Computed values

HSEsol gives In5AlSb6 (R3) a calculated band gap of 0.5 eV.